Simulation summary

crystal & symmetry & system & theory & remark & result \\
\hline
Hf3Ta2Ge3 & P63/mcm & Pb substituting for Ge, 1 in 12 & GGA-PBEsol & - & electronic density of states near the Fermi level (within about 0.4 eV) 0.543 states/eV per atom \\
Sc$_6$Ga$_2$N & Fm$\bar{3}$m, #225 & Zn on the Ga site (Zn$_{Ga}$), 1 in 8 & LDA & - & electronic density of states near the Fermi level (within about 0.4 eV) 0.830 states/eV per atom \\
T′-lanthanum cuprate & - & Rh on the Cu site (Rh$_{Cu}$), 1 in 5 & r2SCAN+D3(BJ)-ATM & doubtful: the run may have ended in a false, metastable or unconverged electronic or spin state & electronic density of states near the Fermi level (within about 0.4 eV) 0.193 states/eV per atom; electron spin polarization in an energy window around E$_F$ -47.52 %; net spin magnetic moment per cell 2.542 μ_B; maximum spin magnetic moment on a single atom 0.925 μ_B \\
Cu3Au-type Ni$_3$In & - & Mn on the Ni site (Mn$_{Ni}$), 8.33% Mn & HSE & doubtful: this method may have relaxed the cell to another structure than the given one & electronic density of states near the Fermi level (within about 0.4 eV) 0.316 states/eV per atom; electron spin polarization in an energy window around E$_F$ -12.41 %; net spin magnetic moment per cell 9.655 μ_B; maximum spin magnetic moment on a single atom 4.132 μ_B \\
Ti$_6$Sn$_2$O & P$\bar{3}$m1, #164 & neutral interstitial O (O$_{i}$), 27-atom cell & r2SCAN+rVV10 & - & electronic density of states near the Fermi level (within about 0.4 eV) 0.768 states/eV per atom \\
CaIr$_2$Al$_9$ & P6/mmm, #191 & Cu on the Ir site (Cu$_{Ir}$), 25% Cu & HSE & - & electronic density of states near the Fermi level (within about 0.4 eV) 0.209 states/eV per atom \\
TiNiSi & P-62m & - & HSE12s & - & electronic density of states near the Fermi level (within about 0.4 eV) 0.377 states/eV per atom \\
Fe6Co5Pt & P-3m1 & Al substituting for Fe (next to 8 Co and 6 Fe), 1 in 18 & r²SCAN & - & electronic density of states near the Fermi level (within about 0.4 eV) 0.572 states/eV per atom; electron spin polarization in an energy window around E$_F$ -52.86 %; net spin magnetic moment per cell 80.88 μ_B; maximum spin magnetic moment on a single atom 3.191 μ_B \\
Ag$_2$MnSnS$_4$ & I$\bar{4}$2m, #121 & - & r²SCAN & - & electronic density of states near the Fermi level (within about 0.4 eV) 0.023 states/eV per atom; electron spin polarization in an energy window around E$_F$ 70.84 %; maximum spin magnetic moment on a single atom 4.348 μ_B \\
CaScPt$_2$Al & I$\bar{4}$m2, #119 & neutral antisite Ca on the Sc sublattice (Ca$_{Sc}$), 45-atom cell & HSE03 & - & electronic density of states near the Fermi level (within about 0.4 eV) 0.449 states/eV per atom \\
Au4In3SnSb4 & Cm & Ge substituting for In (next to 4 Au, 3 Sb and 3 Sn), 1 in 9 & GGA-PBEsol & - & electronic density of states near the Fermi level (within about 0.4 eV) 0.367 states/eV per atom \\
Au (gold) & - & - & r²SCAN & - & electronic density of states near the Fermi level (within about 0.4 eV) 0.278 states/eV per atom \\
MgSc$_3$Pt$_2$ & Pmc2$_1$, #26 & - & MS-PBEl & - & electronic density of states near the Fermi level (within about 0.4 eV) 0.812 states/eV per atom \\
PdAuIn$_2$ & P4/mmm, #123 & - & LDA & doubtful & electronic density of states near the Fermi level (within about 0.4 eV) 0.278 states/eV per atom \\
Sc$_3$SiC & Pm$\bar{3}$m, #221 & neutral antisite C on the Si sublattice (C$_{Si}$), 35-atom cell & N12 & - & electronic density of states near the Fermi level (within about 0.4 eV) 0.533 states/eV per atom \\
V$_{12}$CuGe$_3$ & Pmmm, #47 & neutral antisite Cu on the vanadium sublattice (Cu$_{V}$) (site 3 of 5), 32-atom cell & GGA-PBEsol & - & electronic density of states near the Fermi level (within about 0.4 eV) 1.195 states/eV per atom \\